DFT results

According to r²SCAN, BiZrTaO6 (P-31c) has a root-mean-square displacement of Bi along one axis at 298 K of 0.105 Å, a root-mean-square displacement of Zr along one axis at 298 K of 0.078 Å, a root-mean-square displacement of Ta along one axis at 298 K of 0.072 Å and a root-mean-square displacement of O along one axis at 298 K of 0.090 Å.

At the r2SCAN+U level, MgNi2TeO6 (P21/c) shows a root-mean-square displacement of Mg along one axis at 298 K of 0.116 Å, a root-mean-square displacement of Ni along one axis at 298 K of 0.071 Å, a root-mean-square displacement of Te along one axis at 298 K of 0.051 Å and a root-mean-square displacement of O along one axis at 298 K of 0.073 Å.

According to r²SCAN, BiAlIrO6 (P-31c) has a root-mean-square displacement of Bi along one axis at 298 K of 0.079 Å, a root-mean-square displacement of Al along one axis at 298 K of 0.069 Å, a root-mean-square displacement of Ir along one axis at 298 K of 0.059 Å and a root-mean-square displacement of O along one axis at 298 K of 0.082 Å.

According to r²SCAN, PdInF6 (P-1) has a root-mean-square displacement of Pd along one axis at 298 K of 0.089 Å, a root-mean-square displacement of In along one axis at 298 K of 0.096 Å and a root-mean-square displacement of F along one axis at 298 K of 0.127 Å.

According to r²SCAN, Ca3CrN3 (Cmcm) has a root-mean-square displacement of Ca along one axis at 298 K of 0.080 Å, a root-mean-square displacement of Cr along one axis at 298 K of 0.065 Å and a root-mean-square displacement of N along one axis at 298 K of 0.084 Å.

According to r²SCAN, InAsO4 (Pnma) has a root-mean-square displacement of In along one axis at 298 K of 0.082 Å, a root-mean-square displacement of As along one axis at 298 K of 0.071 Å and a root-mean-square displacement of O along one axis at 298 K of 0.095 Å.

At the r2SCAN+U level, Bi2CoMnO6 (C2/c) shows a root-mean-square displacement of Bi along one axis at 298 K of 0.078 Å, a root-mean-square displacement of Co along one axis at 298 K of 0.071 Å, a root-mean-square displacement of Mn along one axis at 298 K of 0.059 Å and a root-mean-square displacement of O along one axis at 298 K of 0.087 Å.

At the r²SCAN level, TlP5 (Pmc21) shows a root-mean-square displacement of Tl along one axis at 298 K of 0.220 Å and a root-mean-square displacement of P along one axis at 298 K of 0.118 Å.

At the r²SCAN level, Ca2Ag3TaO6 (C2/m) shows a root-mean-square displacement of Ag along one axis at 298 K of 0.130 Å, a root-mean-square displacement of Ca along one axis at 298 K of 0.093 Å, a root-mean-square displacement of Ta along one axis at 298 K of 0.071 Å and a root-mean-square displacement of O along one axis at 298 K of 0.089 Å.

According to r²SCAN, ZnS (P3m1) has a root-mean-square displacement of Zn along one axis at 298 K of 0.102 Å and a root-mean-square displacement of S along one axis at 298 K of 0.090 Å.

At the r²SCAN level, half-Heusler YPdBi (F-43m) shows a root-mean-square displacement of Y along one axis at 298 K of 0.081 Å, a root-mean-square displacement of Pd along one axis at 298 K of 0.090 Å and a root-mean-square displacement of Bi along one axis at 298 K of 0.078 Å.

At the r²SCAN level, Mn2GeSe4 olivine shows a root-mean-square displacement of Mn along one axis at 298 K of 0.124 Å, a root-mean-square displacement of Ge along one axis at 298 K of 0.097 Å and a root-mean-square displacement of Se along one axis at 298 K of 0.104 Å.

At the r2SCAN+rVV10 level, Sr3Al2P4 (Pnnm) shows a root-mean-square displacement of Sr along one axis at 298 K of 0.100 Å, a root-mean-square displacement of Al along one axis at 298 K of 0.088 Å and a root-mean-square displacement of P along one axis at 298 K of 0.089 Å.

According to r²SCAN, Ba2Sc2O5 (Ima2) has a root-mean-square displacement of Ba along one axis at 298 K of 0.084 Å, a root-mean-square displacement of Sc along one axis at 298 K of 0.075 Å and a root-mean-square displacement of O along one axis at 298 K of 0.094 Å.

According to r²SCAN, Zr6N (P-31m) has a root-mean-square displacement of Zr along one axis at 298 K of 0.074 Å and a root-mean-square displacement of N along one axis at 298 K of 0.074 Å.

At the r²SCAN level, Rh2Sn (Pnma) shows a root-mean-square displacement of Rh along one axis at 298 K of 0.075 Å and a root-mean-square displacement of Sn along one axis at 298 K of 0.072 Å.

According to r2SCAN+rVV10, Ba2GdInSe5 (Cmc21) has a root-mean-square displacement of Ba along one axis at 298 K of 0.108 Å, a root-mean-square displacement of Gd along one axis at 298 K of 0.098 Å, a root-mean-square displacement of In along one axis at 298 K of 0.117 Å and a root-mean-square displacement of Se along one axis at 298 K of 0.107 Å.

According to r2SCAN+U, Fe4O3F5 (Cmcm) has a root-mean-square displacement of Fe along one axis at 298 K of 0.073 Å, a root-mean-square displacement of O along one axis at 298 K of 0.083 Å and a root-mean-square displacement of F along one axis at 298 K of 0.096 Å.

At the r²SCAN level, Sc2Ti2O7 (C2/m) shows a root-mean-square displacement of Sc along one axis at 298 K of 0.071 Å, a root-mean-square displacement of Ti along one axis at 298 K of 0.067 Å and a root-mean-square displacement of O along one axis at 298 K of 0.096 Å.

According to r2SCAN+U+rVV10, NiCo5O12 (P-1) has a root-mean-square displacement of Ni along one axis at 298 K of 0.064 Å, a root-mean-square displacement of Co along one axis at 298 K of 0.067 Å and a root-mean-square displacement of O along one axis at 298 K of 0.077 Å.

According to r2SCAN+rVV10, RbGdTe4 (P4/nbm) has a root-mean-square displacement of Rb along one axis at 298 K of 0.159 Å, a root-mean-square displacement of Gd along one axis at 298 K of 0.115 Å and a root-mean-square displacement of Te along one axis at 298 K of 0.124 Å.

At the r²SCAN level, Co2MnSe4 (Fd-3m) shows a root-mean-square displacement of Co along one axis at 298 K of 0.072 Å, a root-mean-square displacement of Mn along one axis at 298 K of 0.088 Å and a root-mean-square displacement of Se along one axis at 298 K of 0.079 Å.

At the r²SCAN level, Bi2IrO6 (Pc) shows a root-mean-square displacement of Bi along one axis at 298 K of 0.082 Å, a root-mean-square displacement of Ir along one axis at 298 K of 0.058 Å and a root-mean-square displacement of O along one axis at 298 K of 0.093 Å.

According to r2SCAN+U, BaCo(PO4)2 (R-3) has a root-mean-square displacement of Ba along one axis at 298 K of 0.103 Å, a root-mean-square displacement of Co along one axis at 298 K of 0.062 Å, a root-mean-square displacement of P along one axis at 298 K of 0.066 Å and a root-mean-square displacement of O along one axis at 298 K of 0.087 Å.